Calculated properties

Formula  System  Method  Remark  Result
oxygen vacancy near the interface of (110)-oriented GaAs with HfO2  d = 4.2 Å from interface 1 (upper GaAs(110)/a-HfO2 interface) into amorphous HfO2, coordinated by 4 Hf  HISS  one site in one model; the glass itself may hold the carrier; includes a wider rearrangement of the stack; the same calculation in HSE06 missed its lab check  ε(0/-1) − E_VBM, GaAs 1.60 eV
an As dangling bond (backed by two Ga and one As) with added NH2 near the interface of Al2O3 on As-terminated GaAs(001)  1.2 Å into the GaAs from interface 2, the lower As-terminated (001) face of GaAs against Al2O3  TASK  one site in one model; a lower structure may be missing; the passivant also bonds to other atoms; the same calculation in HSE06 missed its lab check  ε(0/-1) − E_VBM, GaAs 1.51 eV; ε(-1/-2) − E_VBM, GaAs 1.26 eV
interstitial H near the interface of pseudomorphic In0.5Ga0.5P on GaAs(001)  5.3 Å into the In0.5Ga0.5P from interface 1, bonded to 1 P at charge +1, bonded to 1 Ga at charge -1  DFT-HSE06  one site in one model; its depth differs with its charge; this method missed its lab check  ε(+1/-1) − E_VBM, GaAs 0.87 eV; EC − Et (+1/-1, GaAs) 0.38 eV; ε(+1/-1) − E_VBM, In0.5Ga0.5P 1.22 eV; EC − Et (+1/-1, In0.5Ga0.5P) 0.54 eV